First-principles data

formula; space group; system; theory; result
C2HgN2Se2; C2/m; at 2 GPa; GLLB-SC; hole mass (harmonic mean over directions) 0.949 m_e
Ga4SiC4; P63mc; on the lattice of Al4SiC4; PBEsol; calculated smallest direct gap 2.043 eV